compound	symmetry	system	method	remark	result
Mo(110) with adsorbed HF and no other surface species or termination layer	-	coverage 0.89 per nm², reacted: split into F (on Mo) and H (on Mo), 1 F-H bond opened	rev-vdW-DF2	the same calculation in r2SCAN+rVV10 missed its lab check; other products may be lower	reactive adsorption energy from the gas (negative if exothermic) -1.98 eV
non-crystalline In–Ga–Zn oxide with [In]:[Ga]:[Zn] = 1:3:2	-	O vacancy holding one H (charge 0; as H on metal; the missing O was bonded to 1 In and 3 Ga; nearest metals Ga at 1.7 Å, In at 2.2 Å, Ga at 2.3 Å, Ga at 2.4 Å and Ga at 3.0 Å)	r2SCAN	not checked against measurements; a learned potential made the glass; this form is never the stable one in HSE06	root-mean-square width of the entire electron spin resonance spectrum arising from indium, gallium and hydrogen hyperfine interactions 173.4 mT; second-moment width √M2 of the full In, Ga and H ESR hyperfine envelope omitting the nucleus with the largest share of M2 62.7 mT; fractional spin participation ratio in a supercell of approximately 170 atoms 0.048
the product complex of the gas-phase protolysis MoCp(CO)2(NO) + HI → MoI(CO)2(NO) + CpH	-	singlet	r2SCAN-D4//ωB97X-D3(BJ)	not checked against measurements	enthalpy at 298 K with respect to the infinitely separated reactants 16.1 kJ/mol
S_Nb in NbSi2(10-12) (Si-terminated, site depth 3.3 Å)	-	S relaxes off the site	RPBE on rescaled rev-vdW-DF2 geometries	the same calculation in rev-vdW-DF2 missed its lab check on pure metals; metastable, as a structure with a displaced host atom lies lower	formation energy of substitutional S on the Nb site relative to H2S(g) − H2(g) and Nb(s) 4.07 eV; ΔE_seg (this site minus the equivalent site at 4.1 Å depth) -0.36 eV
NHN adsorbate on Ir(111)	-	-	r2SCAN+rVV10//rev-vdW-DF2	the same calculation in rev-vdW-DF2 missed its lab check	energy of formation from NH3(g) and H2(g) 1.68 eV
gas-phase dissociative attachment (e + Al(SiCl3)Cl2 → SiCl3⁻ + AlCl2)	-	-	B2GP-PLYP-D3(BJ)//ωB97X-D3(BJ)	not checked against measurements	thermodynamic energy threshold E_thr at 0 K 0.14 eV
gaseous HfH2(SH)	-	name: dihydrido(sulfanyl)hafnium	ωB97M-V//ωB97X-D3(BJ)	not checked against measurements	adiabatic IE 7.12 eV
V_O with 2 added H near the a-HfO2/a-InGa3Zn2O8 interface	-	0.1 Å into the amorphous HfO2 from interface 2	HSE06	one site in one model; not checked against measurements	binding energy of 2 H relative to free atoms (positive = bound), in charge state 0 before and after 3.97 eV
gas-phase dissociation SnHEt → SnH + C2H5	-	-	PBE0-D3(BJ)//ωB97X-D3(BJ)	not checked against measurements	BDE at 0 K 2.04 eV
an adlayer of CH3O on Sc/Si-terminated ScSi(010) (axes c < a < b)	-	1.16 nm² cell	rev-vdW-DF2	not checked against measurements; the surface itself rearranges; the program warned about an electronic state; may be far too high, as forms that rebuild the surface were set aside	adlayer energy of formation normalized per adsorbate, 10.3 adsorbates per nm², reference gases CH4, H2O and H2 -0.26 eV; adlayer energy of formation normalized per adsorbate, 12.0 adsorbates per nm², reference gases CH4, H2O and H2 0.06 eV
CH3CH(ads) → CH3(ads) + CH(ads) on Pt(111)	-	-	r2SCAN+rVV10//rev-vdW-DF2	the same calculation in rev-vdW-DF2 missed its lab check	forward barrier Ea,fwd, referenced to the adsorbed reactant 1.13 eV
CpH adsorbed on Si-terminated MnP-type RhSi(011) (axes b < a < c)	-	-	detailed balance with unit sticking on optB88-vdW//rev-vdW-DF2	the same calculation in rev-vdW-DF2 missed its lab check on binding energies	log10 k_des (s⁻¹) at 200 °C 0.6; log10 k_des (s⁻¹) at 300 °C 3.7; log10 k_des (s⁻¹) at 400 °C 5.8
gaseous tricarbonyl(2,3-dimethylbutadiene)ruthenium (Ru(dmbd)(CO)3)	-	Ru atom (bonded to 7 C), isolated molecule	HSE06 ΔSCF on r2SCAN+rVV10 geometries	its lab check passed, but lacked some of these elements; its calibration, in a metal, may not carry over; less sure for a transition metal in a compound	Ru 3d5/2 BE (vs. E_vac, one-point calibration to experiment) 287.26 eV
In–As hydrolysis (cluster: In(OH)2(H2O)-AsH2, model for: InAs, reagent and solvent: water)	-	3 further explicit waters, in pure water, hydrolysis	DLPNO-CCSD(T)/CBS//B3LYP-D4 plus ωB97M-V/SMD solvation	this method missed its lab check; the metal has fewer neighbors than in many solids, so may react far more easily than its film; the metal may hold too few waters; ωB97M-V's barriers on metals are below measured ones	Gibbs energy of activation at 25 °C taken as the largest increase from the reactants or any preceding minimum 107.7 kJ/mol; log10 of the Eyring rate constant per bond (s⁻¹) in pure water at 25 °C -6.1
low-density amorphous InGaZnO4 (5.53 g/cm³)	-	Ga atom (bonded to 4 O; 3.04 Å from the defect) at an O vacancy holding one H (charge -1; as H on metal; the missing O was bonded to 3 In and 1 Ga; nearest metals Zn at 1.4 Å, In at 1.8 Å, In at 2.3 Å, Ga at 3.0 Å and Ga at 3.5 Å)	r2SCAN	not checked against measurements; a learned potential made the glass; metals trap two of the electrons, and in HSE06 such forms are almost never as stable as charge +1; includes a lasting rearrangement of the glass; without the cell's charged background, about 0.2 eV higher per unit of positive charge; with the core hole its sign may differ	Ga 1s BE shift (initial state only) vs. mean Ga BE of the defect-free film 0.60 eV; initial-state Ga 1s core-level binding energy shift relative to the same atom in the defect-free structure 0.06 eV
rutile TiO2 with 1 Ga for Ti and 1 Ta for Ti in 8 formula units	-	lowest arrangement found, stress-free, space group Cm, the ideal rutile cell's axes a ≤ b, single domain at 0 K and fixed strain	PBEsol	the same calculation in r2SCAN+rVV10 missed its lab check; the cell is polar, so this may be a frozen ferroelectric's response; undoped rutile TiO2 comes out much too soft	lowest principal value of the static dielectric constant κ 114; intermediate principal static relative permittivity 169; highest principal value of the static permittivity tensor 181
chlorine substituted for molybdenum at the (114)[1-10] symmetrical tilt grain boundary in C11b-structured MoSi2	-	substituting on the most open Mo site, one solute atom per 0.81 nm²	r2SCAN	not checked against measurements; the solute relaxes over 1 Å off that site	segregation energy relative to a substitutional site in bulk MoSi2 (negative = favorable segregation) -2.34 eV
Si1 Ta2	I4/mcm, no. 140	tantalum vacancy	RPBE + dilute-defect thermodynamics	not checked against measurements	effective defect formation energy in the stoichiometric compound at low temperature 2.46 eV
bare W(110)	-	tetrakis(dimethylamido)hafnium adsorbed on a full inhibitor layer of 2,2,6,6-tetramethyl-3,5-heptanedione (enol) (bound by Hthd → C11H19O2* + ½ H2; 1.3 per nm²), less one molecule per cell,, 1.48 nm² cell	r2SCAN+rVV10	-	closest Hf···W contact, Hf of the molecule to W of the surface 2.93 angstrom; z-position of the precursor Hf relative to the top heavy atom of the undisturbed layer -1.8 angstrom; Bader net charge of the adsorbate -0.35 e
Ti segregant at the N-terminated Mo(110)/TiN(111) coincidence interface	-	one solute atom per 0.98 nm², matched at 14:13 surface cells, rotated by 0.8°, TiN strained by 0.2% and -2.7%	PBEsol	the same calculation in r2SCAN missed its lab check; an idealized interface, with no sites tried inside the TiN; the fracture surfaces are metastable	solute-induced change in the work of separation per solute atom in the Rice-Wang model, solute on the Mo side after fracture (negative = embrittling) 0.94 eV
organosilicate glass (SiCOH) with CH2 as a quarter of its bridges (modelled as Si32C16O48H32)	-	reaction Si-O + NH3 → Si-NH2 + H-O of one molecule with one Si-O bond, at one 1.62 Å bond picked as typical, with the attacked Si bonded to 4 O, and the leaving O to 2 Si at an angle of 136° to the bond	PBE0-D3(BJ) on r2SCAN+rVV10 geometries	barely checked against measurements; the glass is a bond-switching model; probably about 0.2 eV too low, to judge by coupled cluster on molecules	E(TS) − E(free molecule) − E(empty glass) 2.09 eV; ETS − E(lowest state of the molecule beside the bond) 2.24 eV
gaseous CF	-	name: carbon monofluoride	CCSD(T)//ωB97X-D3(BJ)	-	adiabatic IE 9.06 eV; electron affinity E(optimized neutral) − E(optimized anion) 0.42 eV
fluorinated (10-10) facet of wurtzite-phase ZnO carrying 11.9 F per square nanometre	-	reaction Zn(SCH3)* + F* + CH3SH(g) → Zn(SCH3)2* + HF(g) at a top Zn atom (originally bonded to 4 F and 1 O), 1.34 nm² cell	ωB97M-V//r2SCAN+rVV10	not checked against measurements; the surface is metastable, as it has a lower form	ΔE_uptake of the ligand -0.20 eV
otherwise H-terminated Si(111)	-	reaction Ge2H6(g) → Ge2H5* + H* (dissociative adsorption) at two neighbouring top atoms (bare Si and bare Si), 1.15 nm² cell	transition-state theory on r2SCAN+rVV10	this method missed its lab check on barriers	log10 of the rate constant in s⁻¹ from the adsorbed state at 800 °C 11.7; log10 of the rate constant in s⁻¹ from the adsorbed state at 1000 °C 11.8